Simulation summary

## Hf2CuSi3 in Pmmn, #59
r2SCAN results
magnetization M: 0.00 Bohr magnetons per atom

## Bi2Sb3P3 in P-1
r²SCAN+rVV10 results
magnetization M: 0.00 Bohr magnetons per atom

## Nb2V5Cu3 in P4/mmm, #123
r2SCAN results
magnetization M: 0.00 Bohr magnetons per atom

## FeTaO4 in P2/c
r²SCAN+U+rVV10 results
magnetization M: 0.00 Bohr magnetons per atom

## CrS in P21/c, #14
HSE06 results
magnetization M: 0.00 Bohr magnetons per atom

## BaLa2SnTe2 in P-3m1, #164
r2SCAN results
magnetization M: 0.00 Bohr magnetons per atom

## SrLa2ZnO5 in P4/mbm
r2SCAN results
magnetization M: 0.00 Bohr magnetons per atom

## Na2Se2O7 in Fdd2, #43
HSE06 results
magnetization M: 0.00 Bohr magnetons per atom

## WTe in P63/m
r2SCAN results
magnetization M: 0.00 Bohr magnetons per atom

## Ba2GaSe3 in Immm, #71
r2SCAN results
magnetization M: 0.00 Bohr magnetons per atom

## InAlNbTe5 in P-1
r²SCAN+rVV10 results
magnetization M: 0.00 Bohr magnetons per atom

## Ag4NiTe4 in P-43m, #215
r²SCAN+rVV10 results
magnetization M: 0.00 Bohr magnetons per atom

## Pb2ZrO5 in P21/m, #11
r²SCAN+rVV10 results
magnetization M: 0.00 Bohr magnetons per atom

## Ga2NbO5 in P1, #1
r2SCAN results
magnetization M: 0.00 Bohr magnetons per atom

## Ir2AsO5 in Immm, #71
r²SCAN+rVV10 results
remark: the magnetic order is undecided
magnetization M: 0.03 Bohr magnetons per atom

## SrPtAs2O5 in C2/c
r2SCAN results
magnetization M: 0.00 Bohr magnetons per atom

## In2Se3 in R3m
r²SCAN+rVV10 results
magnetization M: 0.00 Bohr magnetons per atom

## TaOsC in P3
PBEsol results
magnetization M: 0.00 Bohr magnetons per atom

## Cs4VS5 in C2/m, #12
r2SCAN results
magnetization M: 0.00 Bohr magnetons per atom

## Nb4C3N in R-3m, #166
r2SCAN results
magnetization M: 0.00 Bohr magnetons per atom

## BaC2O4·H2O in C2/m, #12
r²SCAN+rVV10 results
magnetization M: 0.00 Bohr magnetons per atom

## ZnNbF6 in P-1
r2SCAN results
magnetization M: 0.00 Bohr magnetons per atom

## BaVS3 in Cmcm, #63
r²SCAN+U+rVV10 results
magnetization M: 0.00 Bohr magnetons per atom

## CsAuBr3 in C2/m, #12
r²SCAN+rVV10 results
magnetization M: 0.00 Bohr magnetons per atom

## MgNb4FeGa18 in Cmmm, #65
r2SCAN results
magnetization M: 0.13 Bohr magnetons per atom

## Li2MgCl4 in Imma, #74
r²SCAN0 results
magnetization M: 0.00 Bohr magnetons per atom

## RhVS3 in R3m, #160
r²SCAN+rVV10 results
magnetization M: 0.20 Bohr magnetons per atom

## BeGeSb2 in I-42d, #122
r²SCAN+rVV10 results
magnetization M: 0.00 Bohr magnetons per atom

## rock-salt ZrN in Fm-3m
r2SCAN results
magnetization M: 0.00 Bohr magnetons per atom

## FeTa3N6 in Ia-3, #206
r2SCAN results
magnetization M: 0.00 Bohr magnetons per atom

## Ba2NiRuTe6 in P2/m, #10
r2SCAN results
magnetization M: 0.00 Bohr magnetons per atom

## BaFe2N2 in Ibam, #72
r2SCAN results
magnetization M: 0.00 Bohr magnetons per atom